Q: What does r2SCAN give for a Ga atom (bonded to 4 O; 3.66 Å from the defect) at an O vacancy holding one H (charge +1; as H on metal; the missing O was bonded to 1 In, 1 Ga and 2 Zn; nearest metals Zn at 1.7 Å, Zn at 1.9 Å, Ga at 2.2 Å, In at 2.5 Å and Zn at 3.1 Å) in InGaZnO₄ in a low-density amorphous state at 4.75 g/cm³ (remark: not checked against measurements; a learned potential made the glass; without the cell's charged background, about 0.2 eV higher per unit of positive charge; with the core hole its sign may differ)?
A: The initial-state Ga 1s core-level shift (CLS) from the mean Ga binding energy in the defect-free film is 0.21 eV and the initial-state contribution to the Ga 1s binding energy shift, referenced to the same atom with no defect present is 0.34 eV.